{"formula": "(11-20) PtPd5 surface", "sg": "P-6m2, No. 187", "case": "film 4.1 angstroms in thickness", "xc": "r2SCAN+SOC", "remark": "doubtful: it includes the strain energy of another functional's geometry", "surface energy σ [J m-2]": 1.84}
{"formula": "ZrPtSi2", "sg": "Cmcm", "case": "(001) surface, 9.8 Å film", "xc": "r2SCAN+SOC", "remark": "doubtful: it includes the strain energy of another functional's geometry", "surface energy σ [J m-2]": 1.63}
{"formula": "(100) InSbSe3 surface", "sg": "Pnma, No. 62", "case": "film 10.1 angstroms in thickness", "xc": "r2SCAN", "remark": "doubtful: it includes the strain energy of another functional's geometry", "surface energy σ [J m-2]": 0.26}
{"formula": "(11-20) InAl3PAs3 surface", "sg": "P3m1, No. 156", "case": "film 4.0 angstroms in thickness", "xc": "N12", "remark": "doubtful: it includes the strain energy of another functional's geometry", "surface energy σ [J m-2]": 0.48}